{"formula": "gaseous HiPr-amd", "case": "name: N,N'-diisopropylacetamidine", "xc": "ωB97X-D3(BJ)", "Hirshfeld charge summed over the atoms of the NH moiety [e]": -0.02}